{"formula": "Sr2Ti2Sb2OF2", "sg": "I4/mmm", "case": "+2% biaxial strain in the (001) plane, other dimensions held", "xc": "DFT-PBEsol", "theoretical band gap [eV]": 0.0}
{"formula": "TiNbZn4", "sg": "F-43m", "xc": "DFT-PBEsol", "remark": "without LO-TO splitting", "highest zone-center phonon [cm-1]": 341}